| formula | symmetry | functional | remark | highest Γ-point phonon frequency [cm⁻¹] |
|---|---|---|---|---|
| Ba4Ce2In2O11 | Pm | r²SCANh | without LO-TO splitting | 706 |
| Gd3AlO6 | Cmc21 | r²SCAN+rVV10 | without LO-TO splitting | 750 |